Computed values

With DFT (PBEsol), we obtain for a neutral Pt-on-Pd antisite in hexagonal CaPt3PdB (P6/mmm) (relative to the pure elements, supercell of 36 atoms) an E_f of 0.0 eV. With PET-OMat-S (machine-learned potential), we obtain for MgCd3Zn2Te2S4 (Cm) an atomic volume of 27 Å^3/atom. With rVV10, we obtain for a two-dimensional crystal of monoclinic Hf3Zr2S2Se8 (Cm) (number of layers: 1) (remark: doubtful) a CBM effective mass of 0.37 m₀. Calculations on a rhombohedral Ni3Sn2(10-11) slab (R-3m) (13.2-Å-thick slab) with r2SCAN meta-GGA yield a calculated energy band gap of 0.0 eV.